DFT results

crystal & space group & system & theory & result \\
\hline
Mg4TiPt5(1 1 0) surface & #123 & 8.3 Å thick layer & r2SCAN+SOC & density of states within about 0.2 eV of the Fermi energy 0.448 states/eV per atom \\
TaMnGe & P-62m & (10-10) surface, 5.6 Å film & PBEsol & density of states within about 0.2 eV of the Fermi energy 0.780 states/eV per atom; near-EF spin polarization -3.24 %; maximum local spin moment 2.461 μB \\